First-principles data

triclinic Ca₃SiO₄Br₂ in No. 2, (110) surface, 8.8 Å film by GAM → IP 5.7 eV
ScIn3GaN5 in R3m, (11-20) surface, 3.4 Å film by PET-OMat-S (machine-learned potential) → γ_surf 1.1 J/m2
SiTe, 2D sheet by DFT-PBEsol → E_vac − E_CBM 4.1 eV
rhombohedral CsCeS₂ (cesium cerium sulfide) in No. 166 by DFT-HSE06 → maximum local spin moment 0.983 μ_B
orthorhombic Ti-Nb-Mo compound TiNb₂Mo₃ in No. 35, (010) surface, 6.8 Å film by DFT (LDA) (remark: doubtful: it includes the strain energy of another functional's geometry) → γ_surf 3.0 J/m2
Mg2PdAl in P63/mmc, (0001) surface, 4.3 Å film by r2SCAN+SOC → D(E) averaged from about 0.2 eV below to about 0.2 eV above E_F 0.262 states/eV per atom
CaO (calcium oxide), Pt_Ca, 1 in 16 by r2SCAN+rVV10 → total magnetic moment per cell 2 μ_B, maximum local spin moment 1.290 μ_B
trigonal RbLiTeCl₆ in No. 149 by DFT-PBEsol → volume per atom 31 Å³/atom
rhombohedral Sr₂CuSi (strontium copper silicide) in No. 160, (112̄0) surface, 8.3 Å film by DFT-r2SCAN → γ_surf 0.7 J/m2
trigonal Ti₂Co₂NiSi₄ (titanium cobalt nickel silicide) in No. 164 by DFT-PBEsol → formation energy from the elements -0.6 eV/atom
rhombohedral CrTiSiN in No. 160, (112̄0) surface, 8.7 Å film by DFT-HSE06 (remark: doubtful: it includes the strain energy of another functional's geometry) → γ_surf 1.4 J/m2
cubic Pd-In compound Pd₃In in No. 221, Au_In, 1 in 8 by BEEF-vdW → D(E) averaged from about 0.4 eV below to about 0.4 eV above E_F 0.791 states/eV per atom
InGaO₃ II, Na_In, 1 in 6 by DFT-r2SCAN → total magnetic moment per cell 2 μ_B, maximum local spin moment 0.231 μ_B
tetragonal Zr-Ti-Sn compound ZrTiSn in No. 129 by HSE12 → calculated E_gap 0.0 eV
Sr2NiCu in R3m, (11-20) surface, 4.2 Å film by r2SCAN+rVV10 → γ_surf 0.8 J/m2
hexagonal LiNbO₂ (lithium niobium oxide) in No. 194, Ir_Li, 25% Ir by DFT-HSE06 (remark: doubtful: the moment doesn't fit the electron count, so bands are partly filled on this k-mesh) → calculated HOMO-LUMO gap 0.000 eV, total magnetic moment per cell 1.876 μ_B, maximum local spin moment 1.754 μ_B